First-principles data

1. monoclinic InNbO2S2 [P21, monoclinic]: HSE06@PBE computed band gap 2.8 eV
2. trigonal Te [P3121, trigonal], (0001)-plane biaxial strain: -0.8%: PBE+D3 strain energy 1.032 meV/atom, average of the two in-plane principal stresses (tension taken as positive) -0.559 GPa
3. trigonal HfWN2 [P3m1, trigonal]: DFT-r2SCAN near-Fermi-level density of states (DOS, window half-width ≈ 0.2 eV) 0.233 states/eV per atom, ⟨vF⟩ 2.278 10⁵ m/s
4. rhombohedral ordered WSe0.25S1.75 [R3m, rhombohedral], (0001)-plane biaxial strain: -1%: DFT (LDA) strain energy 3.453 meV/atom, average of the two in-plane principal stresses (tension taken as positive) -3.118 GPa
5. monoclinic ordered Ba0.5Sr0.5TiO3 [Cm, monoclinic], (001)-plane biaxial strain: +1.5%: DFT-r2SCAN lowest q = 0 optical phonon frequency ν_opt (minus sign if imaginary) 96.68 cm^-1, mean electronic dielectric constant ε∞ 5.236, orientationally averaged refractive index in the long-wavelength limit 2.288 [experimental value: Ba0.5Sr0.5TiO3 (alloy, Pm-3m): electronic permittivity 5.37 (298 K, square of refractive index, film deposited at 0% OMR, refractive index squared), refractive index 2.37 (film, at 600 nm, 298 K)]
6. rhombohedral TiMo2B6 [R-3m, rhombohedral]: SevenNet-l3i5 (machine-learned potential) VRH shear modulus G 87.93 GPa, VRH Young's modulus 239.5 GPa, C11 471.2 GPa, C12 245.0 GPa, C13 213.0 GPa, C33 351.9 GPa
7. orthorhombic ordered Cd0.5Zn0.5O [Pmn21, orthorhombic], ordered Pm structure with 50% unlike-atom pairs: DFT-r2SCAN (remark: doubtful: it includes the strain energy of another functional's geometry) relative energy E_rel (reference: P3m1 ordering) -35.20 meV/atom
8. stishovite (SiO2): DFT (LDA) electron effective mass 0.59 m_e [experimental value: SiO2 (amorphous): electron mass 0.5 m_e (film, tunnelling effective mass, thermally grown thin oxide, Fowler-Nordheim tunnelling)]
9. orthorhombic Ge2BiGa3S8 [C222, orthorhombic]: DFT-PBE theoretical density 4.677 g/cc, average nearest-neighbor distance 2.482 Å, lattice parameter a 7.553 Å, b-axis length 10.16 Å, c-axis lattice parameter 7.586 Å, avg. NN distance at the Ga site (6 neighbors) 2.554 Å
10. Heusler ZrCu2Al: DFT-PBEsol near-Fermi-level density of states (DOS, window half-width ≈ 0.2 eV) 0.316 states/eV per atom, ⟨vF⟩ 7.096 10⁵ m/s, unscreened plasma energy averaged over polarisation directions 5.343 eV, ρ0λ averaged over transport directions 12.15 10⁻¹⁶ Ω m²
11. rhombohedral AuGaNBr [R3m, rhombohedral]: DFT-r2SCAN theoretical density 8.370 g/cc, average nearest-neighbor distance 2.354 Å, lattice parameter a 3.266 Å, avg. NN distance at the Br site (6 neighbors) 3.044 Å
12. rhombohedral ordered Hg0.5Zn0.5S0.5Se0.5 [R3m, rhombohedral], (0001)-plane biaxial strain: +2%: DFT-PBEsol strain energy 5.772 meV/atom, average of the two in-plane principal stresses (tension taken as positive) 1.916 GPa
13. zinc-blende SiGe [F-43m]: DFT-r2SCAN E_form 0.0 eV atom⁻¹
14. delafossite AgTaN2 [R-3m, rhombohedral]: DFT-PBE reciprocal of the direction-averaged inverse hole effective mass 0.343 m_e
15. cubic NaSn3 [Pm-3m, cubic]: DFT-PBEsol (remark: doubtful) near-Fermi-level density of states (DOS, window half-width ≈ 0.2 eV) 0.431 states/eV per atom, ⟨vF⟩ 7.102 10⁵ m/s
16. trigonal ZnS [P3m1, trigonal], (0001)-plane biaxial strain: -1.2%: DFT-PBE relative change in the (0001) interplanar spacing 0.715 %